When a N interstitial defect in zinc blende gallium(III) arsenide is calculated with r²SCAN, the nearest-neighbour distance d_NN of N (neighbour: As), charge +1 is 1.76 Å, the nearest-neighbour distance d_NN of N (neighbour: As), charge 0 is 1.80 Å and the nearest-neighbour distance d_NN of N (neighbour: As), charge -1 is 1.83 Å.